Simulation summary

| compound | space group | system | method | result |
|---|---|---|---|---|
| orthorhombic EuMoBC | Pnma | - | PBE+U | formation energy 0.10 eV per atom |
| tetragonal Au₄BN₂Cl | P4/mmm | - | PET-OMAD-S (machine-learned potential) | formation energy 0.50 eV per atom |
| Ge2STe | Pm | -0.8% biaxial strain in the (001) plane | GGA-PBE | lattice constant a 4.315 Å; lattice constant b 3.974 Å; lattice constant c 5.987 Å; density 4.953 g/cm³; mean distance to the nearest neighbour 2.564 Å; shortest distance from Ge to its first shell of neighbours 2.441 Å |
| half-Heusler ScNiSb | - | - | r2SCAN meta-GGA | elastic constant C44 70.33 GPa; Poisson's ratio (Hill average) 0.234; longitudinal speed of sound in a polycrystal 5.633 km/s; transverse speed of sound in a polycrystal 3.320 km/s; elastic Debye temperature 412.1 K |